Calculated properties

wurtzite AlN in P63mc, Zn migration by the interstitial mechanism, path: the lowest for long-range travel within one plane, charge +2 by r2SCAN (remark: a rival form or path lies close; not checked against measurements) => minimum eigenvalue of ΔPij = Pij(saddle) − ⟨Pij(ground state)⟩, averaged over orientations, P being the elastic dipole tensor (positive for expansion) 0.0 eV, second-largest eigenvalue of the migration dipole tensor P_sad − ⟨Pgs⟩, ground state averaged over its orientations, positive sign for dilation 0.3 eV, largest eigenvalue of ΔPij = Pij(saddle) − ⟨Pij(ground state)⟩ averaged over orientations (positive for lattice expansion) 10.5 eV
HfO2 in Pca21, Si migration by the interstitial mechanism, path: the lowest for long-range travel along one line, charge 0 by HSE06 (remark: a rival form or path lies close; not checked against measurements) => minimum eigenvalue of ΔPij = Pij(saddle) − ⟨Pij(ground state)⟩, averaged over orientations, P being the elastic dipole tensor (positive for expansion) 6.3 eV, second-largest eigenvalue of the migration dipole tensor P_sad − ⟨Pgs⟩, ground state averaged over its orientations, positive sign for dilation 13.8 eV, largest eigenvalue of ΔPij = Pij(saddle) − ⟨Pij(ground state)⟩ averaged over orientations (positive for lattice expansion) 22.8 eV